Calculated properties

Task: estimate the AM05 result for Al6 As6 Ga1 P1 in Cm.
Answer: harmonic average of the effective mass of holes over crystal directions 0.231 m_e

Q: What does DFT-PBE give for titanium orthosilicate (TiSiO4) in I4_1md?
A: The harmonic average of the effective mass of holes over crystal directions is 1.636 m_e.